crystal, symmetry, system, method, remark, result
Hf1 O4 Zr1, Pc, "pair made of a Ta dopant on a Hf site and a Mg dopant on a Hf site (Ta(Hf)–Mg(Hf)), polar orthorhombic phase, Hf and Zr in alternate (001) planes, charge -2, spin 1/2, about C1 symmetry, nucleus: Ta with 7 O at 2.01 to 2.31 Å, part of the defect and with the most spin", r2SCAN on HSE06 geometries, -, net spin on the atom (in its Voronoi cell) 0.639 electrons
bare h-La₂O₃(0001) slab, -, "reaction LaCl3* + PMe3(g) → LaCl3(PMe3)* at a top La atom (originally bonded to 6 O), in-plane supercell area: 1.20 nm2", RPBE//r2SCAN+rVV10, not checked against measurements; a state may be metastable, reaction energy of the ligand's uptake 0.16 eV
alpha-quartz SiO2, P3221, "Zr on Si's site next to a vacancy of O, net spin 0 μB at charge +2 and 1 μB at charge +1, in a metastable form at charge +2", hybrid DFT (HSE06), one charge is never the lowest (negative U); such energies were too low in their lab check, vertical emission energy if radiative (electron capture at charge +2) 2.99 eV; vertical photoionization energy (hole release from charge +2) 4.83 eV
gas-phase abstraction WH2Cp2 + O → WHCp2 + OH, -, -, transition-state theory with Eckart tunneling on r2SCAN-D4//ωB97X-D3(BJ), "not checked against measurements; in ωB97M-V at 300 °C it's limited by collisions, so only an upper bound; the pair may lose H2 instead; overstated, as the saddle lies below the reactants; the pair may be trapped as a complex; strong spin-orbit coupling is left out", "log10 of the rate constant in cm³ molecule⁻¹ s⁻¹ (100 °C, high-pressure limit) -9.2; log10 of the rate constant in cm³ molecule⁻¹ s⁻¹ (200 °C, high-pressure limit) -9.2; log10 of the rate constant in cm³ molecule⁻¹ s⁻¹ (300 °C, high-pressure limit) -9.2; log10 of the rate constant in cm³ molecule⁻¹ s⁻¹ (400 °C, high-pressure limit) -9.1"